First-principles data

1. methylated a-SiO₂ slab modeling SiOCH, bearing 2.8 Si-CH₃ groups and 1.4 OH groups per nm², reaction [C4H10O3Si]H* + RuO4 → [C4H10O3Si]RuO3(OH)* at a full inhibitor layer of butyltrihydroxysilane (bound by Si(nBu)(OH)3 → SiC4H11O3* + H*; 2.8 per nm²), less one molecule per cell,, A = 1.45 nm² per cell: optB88-vdW//r2SCAN+rVV10 (remark: not checked against measurements; an unconfirmed saddle; one patch of a glass that a learned potential made; the slab may have a lower form) transition-state energy (relative to the separated reactants) 0.50 eV, activation barrier (from the adsorbed state) 1.34 eV